ZrTi₃C₂S₂(112̄0) surface (No. 156), slab thickness = 4.8 Å / DFT (PBEsol) / average DOS within approximately ±0.2 eV of the Fermi level: 0.484 states/eV per atom
SrMgO₂ (No. 152) / HSEsol / elastic modulus C33: 152.4 GPa / elastic modulus C44: 40.48 GPa / max. Γ phonon freq. (computed cell): 670.0 cm-1 / ν (Hill average): 0.312 / longitudinal sound velocity vl (polycrystalline): 6.239 km/s / polycrystalline transverse sound velocity: 3.260 km/s
Pd₂Pt₂Ni₄SiGe₃ (No. 6) / r2SCAN meta-GGA / theoretical density: 11.26 g/cm³ / mean nearest-neighbour distance: 2.362 angstrom / unit-cell parameter a: 6.154 angstrom / length of lattice vector b: 3.607 angstrom / c: 7.197 angstrom / conventional unit cell angle β: 90.20 deg
VPdAu(110) surface (No. 107), slab thickness = 9.7 Å / HSE06 hybrid DFT / average DOS within approximately ±0.2 eV of the Fermi level: 0.641 states/eV per atom
Cr₅Pt₃ (No. 65), Al-on-Pt substitution (AlPt) (next to 8 Cr and 4 Pt), 1 of 12 replaced / PET-OMat-S (machine-learned potential) / substitution energy E_sub: 0.00 eV
Li6VSbO8 (P2) / HSE06 hybrid DFT / formation energy per atom: -2.15 eV/atom
MgNi₃(101̄0) surface (No. 194), slab thickness = 8.9 Å / r2SCAN meta-GGA / mean nearest-neighbour distance: 2.421 angstrom / slab thickness d between the centres of the outermost atoms: 7.862 angstrom / minimum interatomic distance: 2.294 angstrom
monoclinic Lu₂O₃(100) surface, slab thickness = 11.2 Å / HSE06 hybrid DFT / surface energy: 1.26 J/m2
LiC₂HO₂ (No. 2), N-on-C substitution (NC) (next to 1 H), 1 of 12 replaced / DFT (PBEsol) / unit-cell parameter a: 3.270 angstrom / length of lattice vector b: 4.944 angstrom / c: 7.544 angstrom / average distance from the dopant site to its nearest neighbor: 1.026 angstrom / lattice volume change on a per-atom basis: 0.053 %
MgZn2-type ScTc₂(101̄0) surface, slab thickness = 4.5 Å / DFT-LDA / average DOS within approximately ±0.2 eV of the Fermi level: 1.396 states/eV per atom
atokite (Pd₃Sn), Zn-on-Sn substitution (ZnSn), 1 of 8 replaced / DFT (PBEsol) (remark: doubtful) / substitution energy E_sub: 0.96 eV
NaCl-type SrO, Rb-on-Sr substitution (RbSr), 1 of 16 replaced / r2SCAN meta-GGA / total spin moment ms of the cell: 0.999 μB / largest on-site spin moment: 0.133 μB
CoPdNi₄B₂ (No. 6) / PBEsol+DMFT / largest paramagnetic-state d-shell local moment at long times: 0.764 μB / largest instantaneous d-shell moment m_inst: 1.585 μB / effective mass enhancement: 1.828
Co₂Ge₃O₈(100) surface (No. 12), slab thickness = 4.8 Å / HISS / EA: 2.03 eV
Ta5Te2 (I4/mmm) / r2SCAN+D3(BJ)-ATM / cell volume per atom: 21.2 Å³/atom
Zr2Sn3S10 (P-3m1) / r2SCAN+D3(BJ) / unit-cell parameter a: 3.664 angstrom / c: 29.52 angstrom
TaNb3Mo (P-1), (100) surface, 10.3 Å film / DFT (PBEsol) / work function: 3.84 eV
BiTeS₂O(100) surface (No. 129), slab thickness = 11.8 Å / r2SCAN meta-GGA / average DOS within approximately ±0.2 eV of the Fermi level: 0.266 states/eV per atom
TiPdGe (P-6m2), (11-20) surface, 4.3 Å film / r2SCAN meta-GGA / work function: 4.58 eV
LaRhIn₂(001) surface (No. 63), slab thickness = 4.0 Å / MACE-MPA-0 (machine-learned potential) / surface energy: 1.01 J/m2
CdHg3S2Te2 (R3m), (11-20) surface, 8.7 Å film / DFT (PBEsol) / surface energy: 0.14 J/m2
SrMgGe(001) surface (No. 62), slab thickness = 8.5 Å / DFT (PBEsol) / EA: 2.26 eV
MgPb₃S₂Se₂ (No. 166) / DFT (PBEsol) (remark: without LO-TO splitting) / ω_max(Γ): 244 cm-1
CaMg₂Al₂N₄ (No. 8), neutral vacant Al site (VAl) (site 2 of 2), 27-site supercell / TPSS / total spin moment ms of the cell: 2.999 μB / largest on-site spin moment: 0.472 μB
Mn₂Ga (No. 69) / HISS / calculated energy gap: 0.00 eV [observed: Mn2Ga (tetragonal DO22, I4/mmm): band gap = 0 eV (a metal, no gap)]
Ti₆C₃S₂ (No. 12) / HSE06 hybrid DFT / cell volume per atom: 12.9 Å³/atom
RbKAuAs (No. 40) / r2SCAN meta-GGA (remark: doubtful) / mh* (harmonic average over directions): 1.810 m₀
FeRh₅Pt₄ (No. 123) / vdW-DF-cx (remark: not the ground state) / calculated energy gap: 0.00 eV
PdPtIn₂ (No. 123) / DFT (PBEsol) / polycrystalline transverse sound velocity: 1.518 km/s / ΘD (elastic): 198.1 K
Cs2PtF4Cl2 (I4/mmm), (100) surface, 10.4 Å film / SevenNet-0 (machine-learned potential) / surface energy: 0.14 J/m2
CoZn₈ (No. 189) / r2SCAN meta-GGA / net magnetic moment μ: 0.13 Bohr magnetons per atom
Nb₂Te₃(100) surface (No. 12), slab thickness = 6.2 Å / v2-sregTM / average DOS within approximately ±0.2 eV of the Fermi level: 0.530 states/eV per atom